First-principles data

When the Ti-doped (11-22)[1-100] symmetric tilt GB in hcp Ru (area per solute atom of 0.95 nm²) is calculated with r2SCAN (remark: not checked against measurements; the host has moments that may be an artifact), the free-surface segregation energy from a substitutional site in bulk Ru (negative if bound) (solute left where the cleavage finds it) is -0.47 eV.